unmodified α-Al2O3(0001) surface, reaction Al* + GeCl4(g) → [1 Ge in Al's place, with 1 Cl adsorbed]* + AlCl3(g) at a top Al atom (originally bonded to 3 O), 1.37 nm² cell / ωB97M-V//r2SCAN+rVV10 (remark: not checked against measurements) / energy of reaction for the conversion: -0.40 eV